Q: What does HSE06 on r2SCAN geometries give for an O atom (bonded to 3 In and 1 Ga; 3.07 Å from the defect) at interstitial H (charge -1; as H on metal; nearest metals In at 1.8 Å, Zn at 2.7 Å, In at 2.9 Å, In at 3.3 Å and Ga at 3.3 Å) in non-crystalline In–Ga–Zn oxide with [In]:[Ga]:[Zn] = 10:1:1 (remark: such values missed their lab check; a learned potential made the glass; the structure isn't a minimum in HSE06; usually not the lowest form at this charge)?
A: The oxygen-17 quadrupolar coupling C_Q is -2.79 MHz.

Task: estimate the HSE06 on r2SCAN geometries result for an O atom (bonded to 3 Ga; 2.11 Å from the defect) at an O vacancy holding two H (charge +2; as one H on metal and a hydroxyl; the missing O was bonded to 2 Ga and 1 Zn; nearest metals Ga at 1.8 Å, Ga at 1.9 Å, Zn at 2.6 Å, Ga at 2.9 Å and Ga at 3.7 Å) in non-crystalline In–Ga–Zn oxide with [In]:[Ga]:[Zn] = 1:4:1 (remark: such values missed their lab check; a learned potential made the glass).
Answer: oxygen-17 quadrupolar coupling C_Q 5.45 MHz